DFT results

| compound | space group | case | functional | remark | result |
|---|---|---|---|---|---|
| theta-Al2O3 | - | Hf_Al-Si_Al, charge 0, Cs symmetry, atom: the defect's Si, with 4 O as neighbours | HSE06 at r2SCAN's lattice | - | ωE (stiffest axis, all other atoms clamped) 532 cm⁻¹ |
| 3C-SiC | F-43m | interstitial N, 3C polytype, charge +2, C2v symmetry, atom: the defect's N, with 1 C and 2 Si as neighbours | r²SCAN | - | ωE (stiffest axis, all other atoms clamped) 1095 cm⁻¹; Einstein-oscillator wavenumber ν̃_E for one atom vibrating along its second-stiffest axis in an otherwise rigid lattice 613 cm⁻¹; lowest vibrational wavenumber from the single-atom partial Hessian (all other atoms frozen) 346 cm⁻¹ |
| Ge | - | O_i-O_i, at the measured lattice, charge 0, Cs symmetry, atom: one of the defect's two O, with 2 Ge as neighbours | r²SCAN | - | ωE (stiffest axis, all other atoms clamped) 753 cm⁻¹; Einstein-oscillator wavenumber ν̃_E for one atom vibrating along its second-stiffest axis in an otherwise rigid lattice 448 cm⁻¹; lowest vibrational wavenumber from the single-atom partial Hessian (all other atoms frozen) 156 cm⁻¹ |
| wurtzite GaN | P63mc | Fe on Ga's site next to Si on Ga's site, charge +1, C1 symmetry, atom: the defect's Si, with 4 N as neighbours | r²SCAN | - | ωE (stiffest axis, all other atoms clamped) 543 cm⁻¹; Einstein-oscillator wavenumber ν̃_E for one atom vibrating along its second-stiffest axis in an otherwise rigid lattice 538 cm⁻¹; lowest vibrational wavenumber from the single-atom partial Hessian (all other atoms frozen) 527 cm⁻¹ |
| beta-Si3N4 | P63/m | P_Si-Ti_Si, charge 0, C1 symmetry, atom: the defect's P, with 4 N as neighbours | r²SCAN | - | ωE (stiffest axis, all other atoms clamped) 707 cm⁻¹; Einstein-oscillator wavenumber ν̃_E for one atom vibrating along its second-stiffest axis in an otherwise rigid lattice 629 cm⁻¹; lowest vibrational wavenumber from the single-atom partial Hessian (all other atoms frozen) 588 cm⁻¹ |
| bixbyite In2O3 | - | C_O defect, charge +2, C1 symmetry, atom: the defect's C, with 2 O and 2 In as neighbours | r²SCAN | - | ωE (stiffest axis, all other atoms clamped) 1173 cm⁻¹; Einstein-oscillator wavenumber ν̃_E for one atom vibrating along its second-stiffest axis in an otherwise rigid lattice 1037 cm⁻¹; lowest vibrational wavenumber from the single-atom partial Hessian (all other atoms frozen) 455 cm⁻¹ |
| α-quartz SiO2 | P3221 | B_Si-H_i, charge 0, C1 symmetry, atom: the defect's H, with 1 O as neighbours | r²SCAN | - | ωE (stiffest axis, all other atoms clamped) 3610 cm⁻¹; Einstein-oscillator wavenumber ν̃_E for one atom vibrating along its second-stiffest axis in an otherwise rigid lattice 931 cm⁻¹; lowest vibrational wavenumber from the single-atom partial Hessian (all other atoms frozen) 388 cm⁻¹ |
| InGaZnO4 | P2/m | P_O defect, Ga and Zn ordered in rows, charge +1, C1 but nearly Cs symmetry, atom: the defect's P, with 1 O, 1 Zn and 2 Ga as neighbours | r²SCAN | the structure may be metastable in r2SCAN | ωE (stiffest axis, all other atoms clamped) 481 cm⁻¹; Einstein-oscillator wavenumber ν̃_E for one atom vibrating along its second-stiffest axis in an otherwise rigid lattice 441 cm⁻¹; lowest vibrational wavenumber from the single-atom partial Hessian (all other atoms frozen) 380 cm⁻¹ |
| sinoite (Si2N2O) | - | P_Si-H_i, charge 0, C1 symmetry, atom: the defect's P, with 1 H, 1 O and 3 N as neighbours | r²SCAN | - | ωE (stiffest axis, all other atoms clamped) 658 cm⁻¹; Einstein-oscillator wavenumber ν̃_E for one atom vibrating along its second-stiffest axis in an otherwise rigid lattice 600 cm⁻¹; lowest vibrational wavenumber from the single-atom partial Hessian (all other atoms frozen) 557 cm⁻¹ |
| Si | - | H_i-H_i, charge 0, nearly D2d symmetry, atom: the other of the defect's two H, with 1 H as neighbours | r²SCAN | - | ωE (stiffest axis, all other atoms clamped) 2717 cm⁻¹; Einstein-oscillator wavenumber ν̃_E for one atom vibrating along its second-stiffest axis in an otherwise rigid lattice 587 cm⁻¹; lowest vibrational wavenumber from the single-atom partial Hessian (all other atoms frozen) 477 cm⁻¹ |
| zircon-type HfSiO4 | - | Al_Si defect, charge -1, D2d symmetry, atom: the defect's Al, with 4 O as neighbours | r²SCAN | - | ωE (stiffest axis, all other atoms clamped) 675 cm⁻¹; Einstein-oscillator wavenumber ν̃_E for one atom vibrating along its second-stiffest axis in an otherwise rigid lattice 514 cm⁻¹; lowest vibrational wavenumber from the single-atom partial Hessian (all other atoms frozen) 514 cm⁻¹ |
| monoclinic HfO2 | P21/c | Sn on Hf's site next to interstitial N, charge -1, at a 3-fold site of O, C1 symmetry, atom: the defect's N, with 1 O, 1 Sn and 2 Hf as neighbours | r²SCAN | - | ωE (stiffest axis, all other atoms clamped) 826 cm⁻¹; Einstein-oscillator wavenumber ν̃_E for one atom vibrating along its second-stiffest axis in an otherwise rigid lattice 607 cm⁻¹; lowest vibrational wavenumber from the single-atom partial Hessian (all other atoms frozen) 496 cm⁻¹ |
| monoclinic Ga2O3 | - | Ca_Ga-H_i, charge 0, at a 6-fold site of Ga, C1 symmetry, atom: the defect's H, with 1 O as neighbours | r²SCAN | - | ωE (stiffest axis, all other atoms clamped) 2838 cm⁻¹; Einstein-oscillator wavenumber ν̃_E for one atom vibrating along its second-stiffest axis in an otherwise rigid lattice 1294 cm⁻¹; lowest vibrational wavenumber from the single-atom partial Hessian (all other atoms frozen) 912 cm⁻¹ |
| AlN | - | N_Al defect, charge +2, C3v symmetry, atom: the defect's N, with 4 N as neighbours | r²SCAN | - | ωE (stiffest axis, all other atoms clamped) 641 cm⁻¹; Einstein-oscillator wavenumber ν̃_E for one atom vibrating along its second-stiffest axis in an otherwise rigid lattice 623 cm⁻¹; lowest vibrational wavenumber from the single-atom partial Hessian (all other atoms frozen) 622 cm⁻¹ |
| wurtzite BeO | P63mc | interstitial H, charge +1, C3v symmetry, atom: the defect's H, with 1 O as neighbours | r²SCAN | - | ωE (stiffest axis, all other atoms clamped) 3775 cm⁻¹; Einstein-oscillator wavenumber ν̃_E for one atom vibrating along its second-stiffest axis in an otherwise rigid lattice 585 cm⁻¹; lowest vibrational wavenumber from the single-atom partial Hessian (all other atoms frozen) 582 cm⁻¹ |
| cubic diamond (C) | - | Al_C-B_C, charge 0, C3v symmetry, atom: the defect's B, with 3 C and 1 Al as neighbours | r²SCAN | - | ωE (stiffest axis, all other atoms clamped) 1026 cm⁻¹; Einstein-oscillator wavenumber ν̃_E for one atom vibrating along its second-stiffest axis in an otherwise rigid lattice 1018 cm⁻¹; lowest vibrational wavenumber from the single-atom partial Hessian (all other atoms frozen) 868 cm⁻¹ |